First-principles data

formula, space group, system, theory, remark, result
As2BaCoFe, I-4m2, under biaxial strain of +2.4% in the (100) plane, MACE-MPA-0 (machine-learned potential), -, "energy relative to the unstrained cell 10.10 meV/atom; mean in-plane stress, positive in tension 3.438 GPa"
Mo2Nb2O11, R-3m, cell parameters taken from V2Mo2O11, PBE+D3(BJ), doubtful, hole mass (harmonic mean over directions) 2.036 m_e
vacancy-ordered double perovskite cesium hexachlorostannate, -, "ε_biax = +2.4% in the (001) plane, all other strains zero", DFT-PBEsol, -, electron effective mass 0.60 electron masses
AgAlCuPt, Pmmm, "ε_biax = +2% in the (001) plane, all other strains zero", DFT-PBEsol, -, density of states within about 0.2 eV of the Fermi level 0.383 states/eV per atom; mean Fermi velocity 6.821 10⁵ m/s; energy relative to the unstrained cell 11.68 meV/atom